third transition state in the aqueous cleavage of the Si-Si bond of SiH(OH)-SiH2 in the ring SiH(OH)(SiH2)3 (a cluster model of amorphous silicon) by F⁻, 3 further explicit waters, etchant at 1 mol/L, associative path; at this point: H transfer | ωB97M-V/SMD//B3LYP-D4 | q_IAO(central Si) 1.25 e | IAO partial charge of the leaving silicon atom -0.13 e
the third transition state in the aqueous cleavage of the Si-Ge bond of SiH(GeH3)(OH)-GeH3 (a cluster model of SiGe) by HF2⁻, 3 further explicit waters, etchant at 1 mol/L, associative path; at this point: Si-F forms | ωB97M-V/SMD//B3LYP-D4 | q_IAO(central Si) 1.32 e | IAO partial charge of the leaving germanium atom -0.39 e | Wiberg bond index of the forming Si–F bond 0.13
third intermediate in the aqueous cleavage of the Si-Ge bond of Si(GeH3)2F-GeH3 (a cluster model of SiGe) by F⁻, 3 further explicit waters, etchant at 1 mol/L, associative path; at this point: with the bond broken and a new group on the center | ωB97M-V/SMD//B3LYP-D4 | q_IAO(central Si) 1.23 e | IAO partial charge of the leaving germanium atom -0.39 e | Wiberg bond index of the newly formed Si–O bond 0.31
fourth transition state in the aqueous cleavage of the Si-Si bond of Si(OH)3-SiH3 (a cluster model of silicon) by HF2⁻ with NH4⁺, 3 further explicit waters, etchant at 1 mol/L, its parts already together, associative path; at this point: 2 H transfers | ωB97M-V/SMD//B3LYP-D4 | q_IAO(central Si) 1.96 e | IAO partial charge of the leaving silicon atom -0.21 e
second intermediate in the aqueous cleavage of the Si-Si bond of SiH(OSiH3)2-SiH3 (a cluster model of silicon's native oxide) by HF2⁻, 3 further explicit waters, etchant at 1 mol/L, associative path; at this point: with the bond broken and a new group on the center | ωB97M-V/SMD//B3LYP-D4 | q_IAO(central Si) 1.74 e | IAO partial charge of the leaving silicon atom -0.28 e | Wiberg bond index of the newly formed Si–F bond 0.61
third transition state in the aqueous cleavage of the Si-Si bond of Si(SiH3)2(OH)-SiH3 (a cluster model of silicon) by two HF, 3 further explicit waters, etchant at 1 mol/L, its parts already together, associative path; at this point: 2 H transfers | ωB97M-V/SMD//B3LYP-D4 | q_IAO(central Si) 1.10 e | IAO partial charge of the leaving silicon atom -0.10 e
second intermediate in the aqueous cleavage of the Si-Si bond of Si(SiH3)(CH3)(OH)-SiH3 (a cluster model of silicon with carbon) by HF2⁻, 3 further explicit waters, etchant at 1 mol/L, associative path; at this point: with the bond broken and a new group on the center | ωB97M-V/SMD//B3LYP-D4 | q_IAO(central Si) 1.46 e | IAO partial charge of the leaving silicon atom -0.24 e | Wiberg bond index of the newly formed Si–F bond 0.60
second intermediate in the aqueous cleavage of the Si-Ge bond of Si(OSiH3)2(GeH3)-GeH3 (a cluster model of SiGe under its native oxide) by HF2⁻, 3 further explicit waters, etchant at 1 mol/L, associative path; at this point: with the bond broken and a new group on the center | ωB97M-V/SMD//B3LYP-D4 | q_IAO(central Si) 1.59 e | IAO partial charge of the leaving germanium atom -0.38 e | Wiberg bond index of the newly formed Si–F bond 0.61
INT2 structure on the aqueous-phase pathway for Si–Ge scission of Si(GeH₃)(OH)₂-GeH₃ (a molecular model of SiGe) by the HF₂⁻ anion, 3 further explicit waters, etchant at 1 mol/L, associative path; at this point: with the bond broken and a new group on the center | ωB97M-V/SMD//B3LYP-D4 | q_IAO(central Si) 1.62 e | IAO partial charge of the leaving germanium atom -0.37 e | Wiberg bond index of the newly formed Si–F bond 0.60
second intermediate in the aqueous cleavage of the Si-Si bond of SiH2(OH)-SiH3 (a cluster model of silicon) by F⁻, 3 further explicit waters, etchant at 1 mol/L, associative path; at this point: with the bond broken and a new group on the center | ωB97M-V/SMD//B3LYP-D4 | q_IAO(central Si) 1.42 e | IAO partial charge of the leaving silicon atom -0.21 e | Wiberg bond index of the newly formed Si–F bond 0.58
third transition state in the aqueous cleavage of the Si-Si bond of Si(OH)3-SiH3 (a cluster model of silicon) by water, 3 further explicit waters, in pure water, associative path; at this point: 3 H transfers | ωB97M-V/SMD//B3LYP-D4 | q_IAO(central Si) 1.94 e | IAO partial charge of the leaving silicon atom -0.07 e
fourth transition state in the aqueous cleavage of the Si-Si bond of SiH2(SiH3)-SiH3 (a cluster model of silicon) by HF2⁻, 3 further explicit waters, etchant at 1 mol/L, associative path; at this point: 2 H transfers | ωB97M-V/SMD//B3LYP-D4 | q_IAO(central Si) 0.96 e | IAO partial charge of the leaving silicon atom -0.18 e
transition state in the aqueous cleavage of the Si-Si bond of SiH(SiH3)2-SiH3 (a cluster model of silicon) by NH3, 3 further explicit waters, etchant at 1 mol/L, direct path with no adduct; at this point: Si-N forms, Si-Si breaks and H transfer | ωB97M-V/SMD//B3LYP-D4 | q_IAO(central Si) 0.54 e | IAO partial charge of the leaving silicon atom -0.06 e | Wiberg bond index of the forming Si–N bond 0.74
second intermediate in the aqueous cleavage of the Si-Si bond of Si(SiH3)(CH3)(OH)-SiH3 (a cluster model of silicon with carbon) by OH⁻, 3 further explicit waters, etchant at 1 mol/L, associative path; at this point: with the bond broken and a new group on the center | ωB97M-V/SMD//B3LYP-D4 | q_IAO(central Si) 1.40 e | IAO partial charge of the leaving silicon atom -0.27 e
second intermediate in the aqueous cleavage of the Si-Si bond of Si(OH)3-SiH3 (a cluster model of silicon) by F⁻, no further explicit waters, etchant at 1 mol/L, associative path; at this point: with the bond broken and a new group on the center | ωB97M-V/SMD//B3LYP-D4 | q_IAO(central Si) 2.00 e | IAO partial charge of the leaving silicon atom -0.26 e | Wiberg bond index of the newly formed Si–F bond 0.61
third transition state in the aqueous cleavage of the Si-Si bond of Si(OSiH3)2(SiH3)-SiH3 (a cluster model of silicon under its native oxide) by F⁻, 3 further explicit waters, etchant at 1 mol/L, associative path; at this point: H transfer | ωB97M-V/SMD//B3LYP-D4 | q_IAO(central Si) 1.57 e | IAO partial charge of the leaving silicon atom 0.07 e